Calculated properties

Li2SnPbSe3 [Cm] by PET-OMAD-S (machine-learned potential) -> heat of formation -0.8 eV per atom
Rb₂GeSeTe [#11] by optB88-vdW (remark: doubtful: it includes the strain energy of another functional's geometry) -> heat of formation -0.8 eV per atom
Cu2ZrAs2 [P-3m1] by r2SCAN+D3(BJ)+SOC -> heat of formation -0.6 eV per atom
HgCd₃S₂Se₂ [#25] by r2SCAN meta-GGA -> heat of formation -0.6 eV per atom
NiAlP [#216] by DFT-LDA -> heat of formation -0.6 eV per atom
Sc₂InN [#194] by LAK (remark: doubtful: it includes the strain energy of another functional's geometry) -> heat of formation -1.2 eV per atom
ordered In₀.₇₅Ga₀.₂₅Bi [#121] by HSE06 hybrid DFT (remark: doubtful: it includes the strain energy of another functional's geometry) -> heat of formation -0.1 eV per atom
ordered PbGe₀.₂₅Sn₀.₇₅ [#8] by r2SCAN meta-GGA -> heat of formation 0.1 eV per atom
Cd3Mg3S5Te [P3m1] by WC (remark: doubtful: it includes the strain energy of another functional's geometry) -> heat of formation -0.9 eV per atom
Cs2KWF6 [Fm-3m] by DFT (PBEsol) -> heat of formation -2.4 eV per atom
K₂CaZrS₄ [#10] by r2SCAN meta-GGA -> heat of formation -1.9 eV per atom
Ga5PAs4 [I-4] by PET-OMAD-S (machine-learned potential) -> heat of formation -0.3 eV per atom
GaAl3N2P2 [P3m1] by DFT-LDA (remark: doubtful: it includes the strain energy of another functional's geometry) -> heat of formation -0.6 eV per atom
Ti2NbMoAl4 [Pmmm] by r2SCAN meta-GGA -> heat of formation -0.4 eV per atom
CuVN₂ [#166] by r2SCAN+D3(BJ)-ATM -> heat of formation -0.3 eV per atom
TaRh [P4/nmm] by SCAN -> heat of formation -0.5 eV per atom
BaZnO2 [P3121] by BEEF-vdW -> heat of formation -2.1 eV per atom
Mn₃Zn₂Al [#65] by r2SCAN+rVV10 -> heat of formation -0.2 eV per atom
Mg₇Sb [#187] by DFT (PBEsol) -> heat of formation -0.1 eV per atom
La2Ag2SiSn [P3m1] by DFT (PBEsol) -> heat of formation -0.6 eV per atom
TiZn2Si [P4/mmm] by HSE06 hybrid DFT -> heat of formation -0.3 eV per atom
TiCo₄Cu₃ [#139] by optB88-vdW (remark: doubtful: it includes the strain energy of another functional's geometry) -> heat of formation 0.0 eV per atom
MgAu₂Al [#225] by N12 -> heat of formation -0.4 eV per atom
Mg₃Cd₂ZnS₆ [#115] by r2SCAN meta-GGA -> heat of formation -1.3 eV per atom